crystal & symmetry & theory & result \\
\hline
La2MgCo & C2/m & r2SCAN meta-GGA & mean Bader basin volume (La) 31.2 Å³; mean Bader basin volume (Mg) 26.3 Å³; mean Bader basin volume (Co) 22.6 Å³ \\
Mn6Ni16P7 & Fm-3m & r2SCAN meta-GGA & shear modulus 101 GPa; Young's modulus 258 GPa; Poisson ratio 0.28; density 7.59 g/cm³; hydrostatic bulk modulus 196 GPa; universal anisotropy index 0.00 \\